DFT results

one N atom replacing one O atom in a-InGaZnO4 cooled at a rate of 270 K ps⁻¹, oxygen site, nearest neighbors in the defect-free cell: Ga 1.88 Å, In 2.08 Å, Zn 2.28 Å, In 2.36 Å
functional: HSE
remark: a learned potential made the glass; not checked against measurements, and a related check on crystals missed; a single hole may be bound too weakly; one site in one model
(0/-1) level's depth below the conduction band minimum: 1.14 eV
(0/-1) level relative to the valence band maximum: 1.46 eV